Simulation summary

With r²SCAN on HSE06 geometries, we obtain for a Tc$_{Al}$ center in aluminum nitride (charge -2, spin 2, about Cs symmetry, nucleus: Tc with 4 N at 2.13 to 2.28 Å, part of the defect and with the most spin) (remark: transition-metal guests' couplings missed their lab check; the orbital term is left out, and may be large) an a$_{iso}$ for technetium-99 of -133 MHz and a technetium-99 anisotropic hyperfine coupling b (A∥ = a + 2b) of 24.4 MHz.